DFT results

DFT-PBEsol predicts that CoCu5Pd3 (Imm2) has a lattice constant a of 3.536 Å, a lattice constant b of 8.030 Å, a lattice constant c of 7.895 Å, a density of 10.31 g/cm³ and a mean distance to the nearest neighbour of 2.553 Å.

PBE+U gives NiO4RbV (Pnma) a magnetic moment of 0.00 μB per atom.